P21/c ZrO$_2$ with 3.12% of the cations replaced by Mg, charge-balanced by O vacancies at 1.56% site concentration, fully relaxed Zr$_{31}$MgO$_{63}$ supercell, one special quasi-random structure | LDA (remark: not checked against measurements) | calculated band gap (counting any defect levels): 3.53 eV
methylated amorphous SiO2 (a model of SiOCH), with 2.8 Si-CH3 and 1.4 OH per nm², trihydrido(trimethylamine)aluminium adsorbed, 1.45 nm² cell | transition-state theory on HSE06-D3(BJ)//r²SCAN+rVV10 (remark: not checked against measurements; one patch of a glass that a learned potential made; the slab may have a lower form) | Arrhenius activation energy of molecular desorption (250 °C): 0.74 eV | log10 of the rate constant of molecular desorption in s⁻¹ (150 °C): 7.6 | log10 of the rate constant of molecular desorption in s⁻¹ (250 °C): 9.3 | log10 of the rate constant of molecular desorption in s⁻¹ (350 °C): 10.4 | log10 of the rate constant of molecular desorption in s⁻¹ (450 °C): 11.2
the reaction cyclo[C(CH2)CHCHCHCH]* + O* → cyclo[C(CH)CHCHCHCH]* + OH* on Rh(111) | harmonic transition-state theory on rev-vdW-DF2 (remark: this method missed its lab check on barriers) | log10 of the forward rate constant in s⁻¹ (200 °C, per site at unit coverages): -3.0 | log10 of the forward rate constant in s⁻¹ (300 °C, per site at unit coverages): -0.2 | log10 of the forward rate constant in s⁻¹ (400 °C, per site at unit coverages): 1.8 | log10 of the backward rate constant in s⁻¹ (300 °C, per site at unit coverages): 5.8
gas-phase reaction SnCl4 + H2S → SnCl3(SH) + HCl | ωB97M-V//PBE0-D3(BJ) (remark: not checked against measurements) | reaction enthalpy at 298 K: 17.8 kJ/mol | Gibbs energy of reaction at 298 K and 1 bar: 13 kJ/mol | Gibbs energy of reaction at 500 K and 1 bar: 9 kJ/mol | Gibbs energy of reaction at 700 K and 1 bar: 6 kJ/mol
ordered Hf$_{0.5}$Zr$_{0.5}$O$_2$ in Pc, No. 7, Al$_{\mathrm{Hf}}$, polar orthorhombic phase, Hf and Zr in alternate (001) planes, charge +1, spin 1, about C1 symmetry, nucleus: Zr with 7 O at 2.04 to 2.29 Å, 3.8 Å from the atom with the most spin | HSE06 (remark: a lower, rearranged state exists; the isotropic part is numerically unsure by about 3 MHz; the isotropic part lacks core polarization) | principal ⁹¹Zr hyperfine value (smallest in size): 3.99 MHz | principal ⁹¹Zr hyperfine value (middle in size): 4.51 MHz | principal ⁹¹Zr hyperfine value (largest in size): 4.67 MHz
free pair of neutral manganese and cesium atoms, lowest-energy state found, with respect to the isolated atoms | scalar-relativistic Hartree-Fock (remark: not checked against measurements) | interaction energy (2.2 Å apart): 4.884 eV | interaction energy (2.4 Å apart): 3.191 eV | interaction energy (2.6 Å apart): 2.239 eV | interaction energy (2.8 Å apart): 1.634 eV | interaction energy (3 Å apart): 1.160 eV | interaction energy (3.25 Å apart): 0.756 eV
CH$_3$Cl adspecies on the Si termination of tetragonal MoSi$_2$(112) | optB88-vdW//rev-vdW-DF2 (remark: the same calculation in rev-vdW-DF2 missed its lab check on binding energies) | harmonic free energy of adsorption at 10 Pa (200 °C): 0.62 eV | harmonic free energy of adsorption at 10 Pa (300 °C): 0.82 eV | harmonic free energy of adsorption at 10 Pa (400 °C): 1.02 eV
cubic strontium titanate in Pm$\bar{3}$m, No. 221, Cu$_{\mathrm{i}}$ | r²SCAN with HSE06 band edges (remark: a further charge may be stable; a lower state may be missing) | highest stable charge: 3 e | lowest stable charge: 0.00 e